Computed values

## lithium barium calcium phosphide (Li₂BaCaP₂) (P-3m1, no. 164), (11-20) face, 6.6 Å film
r2SCAN results
electron affinity: 2.26 eV

## cadmium zinc telluride (Cd₂ZnTe₃) (C2, no. 5), (100) face, 6.7 Å film
GAM results
electron affinity: 3.65 eV

## (100)-oriented zinc selenide surface (Pmmn, no. 59), 6.0 Å film
r2SCAN results
electron affinity: 3.76 eV
experiment: ZnSe (F-43m): electron affinity = 4.09 eV (approximate value)

## (11-20)-oriented InAl₂NAs₂ surface (P3m1, no. 156), 3.9 Å film
r2SCAN results
electron affinity: 3.49 eV

## (001)-oriented orthorhombic lead chloride surface, 5.0 Å film
HSE06 results
electron affinity: 4.67 eV

## In6TeS2Se3, sheet
mBEEF results
remark: doubtful
electron affinity: 4.34 eV

## (100)-oriented CdSbP surface (C2, no. 5), 8.8 Å film
HSE06 results
electron affinity: 3.97 eV

## Nb2Mo3Se10 (Cm), sheet, 1 layer
rVV10 results
electron affinity: 5.38 eV